PET-OMat-S (machine-learned potential) predicts that trigonal Nb4TaTiN6 (P3m1) has a C44 of 157.0 GPa.
PET-OMat-S (machine-learned potential) predicts that Al3Ta3As8 (P-6) has a C44 of 2.69 GPa.
GGA-PBE predicts that LiGa2 (Fm-3m) has a C44 of 6.94 GPa, a free-carrier plasma energy averaged over all directions of 9.096 eV, a bulk resistivity × MFP, directional mean of 7.320 10⁻¹⁶ Ω m², an isotropic Poisson ratio (VRH) of 0.417 and a longitudinal sound velocity vl (polycrystalline) of 3.099 km s⁻¹.
MACE-MPA-0 (machine-learned potential) gives Mn3Fe3GaGe (P4mm) a C44 of 103.0 GPa.